{"compound": "NaCl-type GaN with Er substituting 25% of the cations", "system": "stress-free, Ga36Er12N48 SQS supercell, one configuration", "method": "HSE06 on r2SCAN+rVV10 geometries", "remark": "not checked against measurements; 4f levels left out", "valence band offset relative to the wurtzite phase (anion-aligned) [eV]": 0.52, "CBM relative to wurtzite CBM (aligned at the anions) [eV]": 0.13}
{"compound": "a-In–Ga–Zn–O with cation ratio In:Ga:Zn = 1:1:2", "system": "O atom (bonded to 1 In, 1 Ga and 2 Zn at 1.88 to 2.31 Å), sample 6, generated by quenching, no defect introduced", "method": "HSE06 on r2SCAN geometries", "remark": "such values missed their lab check; a learned potential made the glass; the sign means little, as η is near 1", "nuclear quadrupole coupling constant C_Q of ¹⁷O [MHz]": -2.02}
{"compound": "the gas-phase ion-pair formation e⁻ + SnMe(NH2)3 → SnMe(NH2)2⁺ + NH2⁻ + e⁻", "method": "r2SCAN-D4//ωB97X-D3(BJ)", "remark": "not checked against measurements", "thermochemical threshold Eth(0 K) [eV]": 8.77}
{"compound": "amorphous Ta2O5 with 4.7 OH/nm²", "system": "reaction O-H* + Ru(EtCp)2 → O-Ru(EtCp)* + EtCpH (Ru(EtCp)2 = bis(ethylcyclopentadienyl)ruthenium) at a full inhibitor layer of trimethoxy(propyl)silane (bound by Si(nPr)(OMe)3 + H* → SiC5H13O2* + CH4O; 1.6 per nm²), less one molecule per cell,, lateral cell area 1.27 nm², under 10 Pa of gas", "method": "transition-state theory on r2SCAN+rVV10", "remark": "not checked against measurements; from a constrained structure, not a true saddle; one patch of a glass that a learned potential made; the slab has a lower form; with estimated vibrations", "Arrhenius activation energy of the reaction from the adsorbed state at 250 °C [eV]": 0.95, "log10(ν / s⁻¹) of the reaction out of the adsorbed state at 250 °C": 12.0, "log10 of the first-order rate constant for reaction of the adsorbed species, in s⁻¹, at 250 °C": 2.9, "base-10 logarithm of the reverse rate coefficient in s⁻¹ at 250 °C": 10.1, "log10(forward TOF / s⁻¹) at 250 °C, without the back reaction": -1.1}
{"compound": "molecular O2 at an interstitial site in a-Ga-Zn-O (Ga:Zn atomic ratio 1:1)", "system": "site bordering a void, geometry at charge 0: spin-triplet O2, both O atoms without metal bonds", "method": "DD-PBE0", "remark": "a learned potential made the glass; not checked against measurements, and a related check on crystals missed; one site in one model; includes a lasting rearrangement of the glass", "E_CBM - E(2-/0) [eV]": 1.58, "E_CBM - E(2-/1-) [eV]": 1.98}
{"compound": "step in which adsorbed Ir(CH2CHCH2) and adsorbed O react to give adsorbed Ir(CH2CCH2) and adsorbed OH on Ir(111)", "method": "optB88-vdW//rev-vdW-DF2", "remark": "the same calculation in rev-vdW-DF2 missed its lab check", "reaction barrier referenced to the separately adsorbed reactants [eV]": 1.81}
{"compound": "bare TiN(100) surface", "system": "MoCl5 adsorbed on a full inhibitor layer of acetic acid (bound by AcOH → C2H3O2* + ½ H2; 5.6 per nm²), slab cell with a surface area of 1.78 nm²", "method": "transition-state theory on rev-vdW-DF2//r2SCAN+rVV10", "remark": "not checked against measurements; each molecule is taken to wait as the bound ion; the adsorbed precursor is ionized, so this holds only at about one per cell; with estimated vibrations", "activation energy for molecular desorption from the Arrhenius equation at 400 °C [eV]": 1.31, "base-10 logarithm of the rate constant for desorption of the intact molecule in s⁻¹ at 250 °C": 4.2, "base-10 logarithm of the rate constant for desorption of the intact molecule in s⁻¹ at 400 °C": 7.0, "base-10 logarithm of the rate constant for desorption of the intact molecule in s⁻¹ at 550 °C": 8.8}
{"compound": "reactant complex of the gas-phase reaction HfCpCl3 + Si(NH2)4 → Hf(NHSi(NH2)3)CpCl2 + HCl", "system": "singlet; second reactant: a molecular model of an amino group; surface modeled: silicon nitride", "method": "PBE0-D3(BJ)//ωB97X-D3(BJ)", "remark": "not checked against measurements", "relative enthalpy ΔH at 298 K (isolated reactants taken as zero) [kJ mol⁻¹]": -123.0}
{"compound": "Hf-doped wurtzite Al0.75Sc0.25N with Hf on 6.25% of cation sites and charge-compensating vacancies on 2.08% of cation sites", "system": "(0001) film, -3% epitaxial strain, one Al32Sc12Hf3N48 SQS supercell", "method": "DFT-LDA", "remark": "the same calculation in r2SCAN+rVV10 missed its lab check", "ε∞ (E ⊥ c)": 5.38, "ε∞,∥": 5.69}
{"compound": "low-cristobalite SiO2(101) (single-silanol coverage: 4.9 nm⁻²)", "system": "band of the rock of CH3 bonded to N (mixed with the antisymmetric deformation of CH3 bonded to N; N-C stretch of CH3 bonded to N; the highest in wavenumber of 3 such; one mode per cell) at the reacting site after the step O-Hf(C5H5)(NMe2)2* → O-HfH(C5H5)(NMe2)* + MeN=CH2 (earlier: HfCp(NMe2)3 binds at O-H and loses NMe2 as HNMe2), A_cell = 1.6 nm²", "method": "rev-vdW-DF2", "remark": "not checked against measurements; the product may have lower forms", "integrated IR absorption intensity per cell, polarised along the surface normal [km/mol]": 7.4}
{"compound": "coincidence interface of Cu(111) with two sheets of graphene", "system": "12:13 surface unit cell match, twist angle 16.1°, graphene strain -1.5% and -1.5%", "method": "r²SCAN", "remark": "this method missed its lab check; an idealized interface", "Wad [J/m^2]": 0.11}
{"compound": "polar dissociation of an isolated GaF2(NH2) molecule to GaF2⁻ and NH2⁺ by electron impact", "method": "r2SCAN-D4//ωB97X-D3(BJ)", "remark": "not checked against measurements", "thermochemical threshold Eth(0 K) [eV]": 11.80}
{"compound": "Ti5Si3", "space_group": "P63/mcm", "system": "vacancy on the Si sublattice (V_{Si})", "method": "r2SCAN + transition-state theory with r2SCAN vibrations", "remark": "this method missed its lab check on diffusion in compounds; a lower path may exist; uses lower magnetic states in which it wasn't relaxed", "log10 D_defect (cm²/s) at 300 °C, in-plane (⊥ c)": -36.6}
{"compound": "first intermediate in the aqueous cleavage of the Si-N bond of Si(NH2)3-N(SiH3)2 (a cluster model of silicon nitride) by water (helped by ethylenediamine)", "system": "3 further explicit waters, etchant at 1 mol/L, associative path; at this point: adduct", "method": "B3LYP-D4/C-PCM", "Si–N distance to the leaving group [Å]": 1.801, "length of the new Si-O bond [Å]": 1.849, "angle subtended at the central atom by the added group and the leaving group [degrees]": 90}
{"compound": "W at the coincidence interface between Cu(111) and bcc Ta(110)", "system": "substituting on the most open Cu site, one solute atom per 0.78 nm², matched at 14:10 surface cells, rotated by 10.2°, Ta strained by 3.1% and -2.7%", "method": "r²SCAN", "remark": "not checked against measurements; an idealized interface, with no sites tried inside the Ta", "impurity segregation energy with respect to the substitutional position in bulk Cu (negative = attractive) [eV]": -1.18}
{"compound": "BN", "space_group": "F-43m", "system": "vacancy-C pair (V_{N}–C_{N}), minimum-energy configuration at every charge state", "method": "r²SCAN", "remark": "not checked against measurements", "E(0/1+) - E_VBM [eV]": 0.87, "d(ET − EV)/dp, +1/0 level [meV/GPa]": -17, "shift per unit pressure of the (+1/0) trap depth measured from the conduction band edge, EC − ET [meV/GPa]": 20}
{"compound": "dissociation of adsorbed CHNH2 into adsorbed NH2 and CH on Ni/Si-terminated NiSi(010) (lattice parameters b < a < c)", "method": "rev-vdW-DF2", "remark": "not checked against measurements", "ΔrE for separately adsorbed species [eV]": -0.50}
{"compound": "β-Si3N4", "space_group": "P63/m", "system": "Al on Si's site next to interstitial H, charge -1, spin 1/2, about Cs symmetry, nucleus: N with 2 Si at 1.70 Å and 1 Al at 1.84 Å, 2.37 Å from the atom with the most spin", "method": "HSE", "remark": "this charge is never the stable one", "¹⁴N isotropic hyperfine coupling constant [MHz]": 8.66, "dipolar hyperfine coupling T of ¹⁴N (A∥ = A_iso + 2T) [MHz]": 3.71, "spin density integrated over the atom's Voronoi cell [electrons]": 0.062, "atomic s spin population ρs (PAW sphere) [electrons]": 0.004, "net p-electron spin within the atom's projector augmented-wave sphere [electrons]": 0.044}
{"compound": "oxygen-vacancy–nitrogen complex near the interface of an amorphous Al2O3 film on amorphous InGaZn4O7", "system": "at a depth of 2.2 Å in amorphous InGaZn4O7 from interface 1", "method": "HSE", "remark": "one site in one model; a metastable level; the glass itself may hold the carrier; this method missed its lab check", "(+1/0) charge transition level above the VBM of amorphous InGaZn4O7 [eV]": 0.68}
{"compound": "F-43m SiGe containing 3.7×10²⁰ cm⁻³ of C_Si defects (1.56% of Si sites)", "system": "ordered alloy, periodic dopants in charge state q = 0, undoped lattice parameters from r2SCAN, w/o SOC", "method": "LAK on r2SCAN geometries", "remark": "not checked against measurements", "VBM shift upon doping, with host-core alignment [eV]": -0.002, "band-unfolding weight of the VBM state [%]": 99, "percentage contribution of carbon to the valence band maximum (VBM) [%]": 0.7, "dopant-induced CB edge shift (host-core reference) [eV]": -0.008, "Bloch spectral weight of the CB edge [%]": 95, "C character at the bottom of the conduction band [%]": 2.0}
{"compound": "near-interface Si dangling bond with two O and one Si back-bonds at SiO2 on Si(110)", "system": "1.4 Å into the amorphous SiO2 from interface 1, total charge +1, reaction: Si-H + H on an anion → bare Si + H2", "method": "HSE", "remark": "one path at one site in one model; this method missed its lab check", "E(initial) w.r.t. isolated neutral DB + gas-phase H2 + hole at E_VBM(Si) [eV]": -0.79, "saddle-point energy measured from the separated neutral dangling bond, H2 in vacuum and a hole at the valence band maximum of silicon [eV]": -0.34, "FS energy vs. bare neutral DB, H2(g) and a hole at the Si VB edge [eV]": -0.67}
{"compound": "Si-doped wurtzite AlN with Si on 6.25% of cation sites and charge-compensating vacancies on 2.08% of cation sites", "system": "(0001) film, 0% epitaxial strain, one Al44Si3N48 SQS supercell", "method": "r²SCAN", "remark": "the same calculation in r2SCAN+rVV10 missed its lab check", "ε∞ (E ⊥ c)": 4.19, "ε∞,∥": 4.37}
{"compound": "CoSi2", "space_group": "Fm-3m", "system": "0.2 at.% excess Co", "method": "PBEsol + transition-state theory with r2SCAN vibrations", "remark": "the same calculation in r2SCAN missed its lab check on diffusion in compounds; the vibrations may not be converged with the k-points; a lower path may exist", "log10 of the mass-transport (non-tracer) diffusion coefficient of Si in cm²/s at 100 °C": -54.1, "log10 of the mass-transport (non-tracer) diffusion coefficient of Si in cm²/s at 300 °C": -35.5, "log10 of the mass-transport (non-tracer) diffusion coefficient of Si in cm²/s at 400 °C": -30.3}
{"compound": "gas-phase dissociative ionization e⁻ + dmap → (CH3)2NCH2CHO + CH3⁺ + 2 e⁻", "system": "parent molecule: 1-dimethylamino-2-propoxyl radical", "method": "r2SCAN-D4//ωB97X-D3(BJ)", "remark": "not checked against measurements", "thermochemical threshold Eth(0 K) [eV]": 10.78}